A surface Pd atom (bonded to 9 Pd, and to Si of the adsorbate; 0.1 Å above the adsorbate-free surface's top heavy atom; one of 3 alike) beside reacted SiCl4 (split into Cl3Si (on Pd) and Cl (on Pd)) on Pd(111) (clean surface) (θ = 0.95 nm⁻²) was studied in r²SCAN+rVV10 (remark: other products may be lower), where its shortest bond length Pd-Pd equals 2.72 Å, its longest bond length Pd-Pd equals 2.81 Å and its bond length Pd-Si (to the adsorbate) equals 2.44 Å.